Calculated properties

Formula & Case & Functional & Remark & Result \\
\hline
dried a-SiO$_2$ with strained, exposed Si sites and 1.4 free OH/nm² & reaction MoCl5 → MoCl4* + Cl* at a full inhibitor layer of butanethiol (bound by BuSH → C4H9S* + H*; 0.7 per nm²), in-plane cell area 1.45 nm² & r²SCAN+rVV10 & one patch of a glass that a learned potential made; the slab has a lower form & atoms-in-molecules (AIM) charge of the reacting Si atom at the transition state 3.25 e; atoms-in-molecules (AIM) charge of the reacting O atom at the transition state -1.50 e; atoms-in-molecules (AIM) charge of the reacting Mo atom at the transition state 2.13 e; atoms-in-molecules (AIM) charge of the reacting Cl atom at the transition state -0.63 e \\
amorphous Si$_3$N$_4$ surface with 4.3 F atoms and 4.3 NH groups per nm² & reaction RuO4 → RuO4* (with its Ru=O added across a bond of the surface's Si, which opens), in-plane cell area 1.16 nm² & r²SCAN+rVV10 & one patch of a glass that a learned potential made; the slab has a lower form & atoms-in-molecules (AIM) charge of the reacting Si atom at the transition state 3.21 e; atoms-in-molecules (AIM) charge of the reacting N atom at the transition state -1.77 e; atoms-in-molecules (AIM) charge of the reacting Ru atom at the transition state 2.36 e; atoms-in-molecules (AIM) charge of the reacting O atom at the transition state -1.05 e \\
H/4H-SiC(0001) at a coverage of one H on every surface Si site & etch step (*C)3SiH + HF(g) + H2O(g) → (*C)3SiF + H2(g) + H2O(g) (HF replacing H, with H2O as the proton's relay), A$_{cell}$ = 0.98 nm² & r²SCAN+rVV10 & on the hexagonally stacked one of this polytype's two terraces; charges from the smooth valence density & Bader effective charge of the reacting Si atom at the reaction's saddle point 2.81 e; Bader effective charge of the reacting F atom at the reaction's saddle point -0.84 e; Bader effective charge of the reacting O atom at the reaction's saddle point -1.26 e \\
clean (110) facet of Mo & reaction SiMe3(NMe2) → SiC4H12N* + CH3* (SiMe3(NMe2) = (dimethylamino)trimethylsilane), in-plane cell area 1.12 nm² & r²SCAN+rVV10 & - & atoms-in-molecules (AIM) charge of the reacting Si atom at the transition state 2.61 e; atoms-in-molecules (AIM) charge of the reacting C atom at the transition state -0.77 e \\